{"formula": "SrEuPd2As2 (strontium europium palladium arsenide)", "sg": "Imm2", "xc": "HISS", "calculated band gap [eV]": 0.00}
{"formula": "In2Al2Se3Te", "sg": "Pm", "xc": "r2SCAN+D3(BJ)", "calculated band gap [eV]": 1.26}
{"formula": "In2Al3PAs4", "sg": "Imm2", "case": "biaxially strained by +2% in the (001) plane", "xc": "evGW@r2SCAN", "calculated band gap [eV]": 1.87}
{"formula": "HfTa3Nb2Ru6", "sg": "P4mm", "xc": "HISS", "calculated band gap [eV]": 0.00}
{"formula": "Sc-Hf-Zr-Al compound Sc2HfZr3Al6", "sg": "P1", "xc": "HSE06 hybrid DFT", "calculated band gap [eV]": 0.00}
{"formula": "BaCuSO", "sg": "Pmmm", "case": "uniaxial strain ε = +0.75% along [001]", "xc": "HSE03+SOC", "calculated band gap [eV]": 0.00}
{"formula": "Sc-Co-Sn compound Sc2CoSn", "sg": "P4/mmm", "xc": "PBEsol+DMFT", "calculated band gap [eV]": 0.00}
{"formula": "ZrTa2Al4", "sg": "I4/mmm", "xc": "HSE06 hybrid DFT", "calculated band gap [eV]": 0.00}
{"formula": "BaBiSbB2O7", "sg": "R3", "xc": "RS-DDH", "calculated band gap [eV]": 4.28}
{"formula": "silicon tetrafluoride (SiF4)", "sg": "C2/c", "xc": "r2SCAN meta-GGA", "calculated band gap [eV]": 8.87}
{"formula": "TiIr", "sg": "P4/mmm", "case": "-0.8% uniaxial strain along [001]", "xc": "r2SCAN meta-GGA", "calculated band gap [eV]": 0.00, "lab value": "unstrained TiIr (phase not stated): band gap = 0 eV (a metal, no gap)"}
{"formula": "Ni-Pd-Au-In compound Ni2Pd2Au3In2", "sg": "P-1", "case": "ordering with P-1 symmetry, 43% of pairs unlike", "xc": "HSE06 hybrid DFT", "calculated band gap [eV]": 0.00}